DFT (r2SCAN) gives GaAlInBP₄ (Pm, no. 6) an alloy formation enthalpy from the Amm2 parent compounds GaAl₂BP₄ and GaIn₂BP₄ of 13.58 meV per atom.